Calculated properties

r²SCAN gives NaIn2Sn (P4/mmm) a net magnetization of 0.00 μB/atom.
DD-RSH-CAM with spin-orbit coupling gives KCaICl2 (Cmcm) a computed excess of the smallest direct bandgap over the fundamental bandgap at the DD-RSH-CAM level of 0.00 eV.
r²SCAN gives Rb2AuCl (P4/mmm) an E_form of -1.23 eV per atom.
r²SCAN gives Sr2(NO3)(OH)3 (P-62m) an ion-clamped dielectric constant (r²SCAN) of 2.70.
at 0 K, r2SCAN predicts that α-Pb3V2O8 (C2) has a largest clamped electro-optic coefficient of 6.69 pm/V, a n³r^S in the optimum orientation of 74.0 pm/V and a largest clamped electro-optic figure of merit n³r/ε with ε along the field of 2.33 pm/V.
r2SCAN+rVV10 gives Ge7SiAs8Se8 (Fdd2) a computed band gap Eg of 1.70 eV.
r2SCAN+rVV10 gives GeSbCl (P3m1) a volume of 30.8 Å3/atom.
r²SCAN predicts that Li2BaPt2 (I4/mmm) has a D_calc of 8.65 g cm⁻³, a ΔE vs. competing phases of 66 meV atom⁻¹, a cohesive energy Ec of 3.94 eV per atom and a DOS at EF of 0.13 per eV per atom.